Sr2N [R-3m, #166] by LAK -> near-Fermi-level density of states (DOS, window half-width ≈ 0.2 eV) 0.287 states/eV per atom, mean Fermi speed 5.229 10⁵ m/s